Computed values

At the r2SCAN+U, with Ho³⁺ and U = 5 eV level, tetragonal HoPaO4 (I4_1/amd) (U: 5, valence: 3, element: Ho) (remark: with that U on Ho alone) shows an energy position of the topmost occupied 4f state from r²SCAN+U of -2.4 eV and an energy position of the first unoccupied 4f state from r²SCAN+U of 5.5 eV.

According to r2SCAN+U, with Pr³⁺ and U = 5 eV, rhombohedral perovskite PrAlO3 (U: 5, valence: 3) has an energy position of the topmost occupied 4f state from r²SCAN+U of -1.5 eV and an energy position of the first unoccupied 4f state from r²SCAN+U of 4.4 eV.

According to r2SCAN+U, with Gd³⁺ and U = 5 eV, GdAlO3 perovskite (Pnma) (U: 5, valence: 3) has an energy position of the topmost occupied 4f state from r²SCAN+U of -4.8 eV and an energy position of the first unoccupied 4f state from r²SCAN+U of 7.0 eV.

According to r2SCAN+U, with Sm³⁺ and U = 5 eV, NdSm2Ta3O12 (C2/c) (U: 5, valence: 3, element: Sm) (remark: with that U on Sm alone) has an energy position of the topmost occupied 4f state from r²SCAN+U of -2.7 eV and an energy position of the first unoccupied 4f state from r²SCAN+U of 3.3 eV.